DFT results

* alpha-quartz SiO2 (P3221), C on O's site, charge 0, spin 1, about C1 symmetry, nucleus: O with 2 Si at 1.61 to 1.62 Å, 2.78 Å from the atom with the most spin: DD-PBE0 on HSE06 geometries isotropic ¹⁷O hyperfine coupling a -8.32 MHz, axial ¹⁷O hyperfine coupling b (A∥ = a + 2b) -2.53 MHz, quadrupole coupling eQVzz/h of ¹⁷O -5.29 MHz, net spin on the atom (in its Voronoi cell) 0.033 electrons
* Al3Ti (#139), Ta_Ti center, Δμi ≤ 0 and vacancy E_f ≥ 0 as the only bounds on the rich limits, no limits from other compounds: RPBE on r²SCAN geometries (remark: not checked against measurements) solution energy (Ti-rich, Ta from bulk Ta) 0.22 eV, solution energy (Al-rich, Ta from bulk Ta) -1.33 eV
* gaseous InMe(OSiMe3)⁻, singlet, anion of: methyl(trimethylsiloxo)indium: ωB97X-D3(BJ) In-C distance (center to ligand) 2.289 Å, In-O distance 2.150 Å, C-In-O angle 95 degrees
* glassy SiO_x at x = 1.75 (Si40O70 structural model), reaction Si-O + HF → Si-F + H-O of one molecule with one Si-O bond, attack at the Si of one SiO4 unit, 1.62 Å bond taken as typical, leaving O shared by 2 Si with a bridging angle of 125°: r²SCAN on r²SCAN+rVV10 geometries (remark: not checked against measurements; the glass is a bond-switching model) energy of the molecule beside the bond before it reacts (relative to the free gas and the empty glass) -0.34 eV